Compound; Space group; Method; ρ [g/cc]; Nearest-neighbor distance averaged over all atoms [Å]; Lattice parameter a [Å]; Lattice parameter b [Å]; c lattice constant [Å]; avg. NN distance at the Se site (3 neighbors) [Å]
WMo3Se8; Pmm2; rev-vdW-DF2; 7.438; 2.541; 3.303; 13.04; 5.721; 2.541